DFT results

[transition-state theory on rev-vdW-DF2//r²SCAN+rVV10 (no better than guessing on published processes)] bare Mo(110) versus amorphous Si3N4 with 4.3 NH2 and 4.3 NH per nm², initial uptake of MoCl5 after the inhibitor benzaldehyde (100 Pa; a layer with a one-molecule gap in each cell wherever it stays), precursor at 10 Pa (remark: this method missed its lab check on sticking probabilities; first steps on ideal surfaces, not a film's selectivity; one patch of a glass that a learned potential made; the slab has a lower form; this approach missed its lab check on selectivity; uptake on Mo(110) may be too high; uptake on Si3N4 may be too high): log10 of the relative uptake rate on Mo(110) versus Si3N4 at 250 °C = 0.0, log10 of the relative uptake rate on Mo(110) versus Si3N4 at 400 °C = 0.5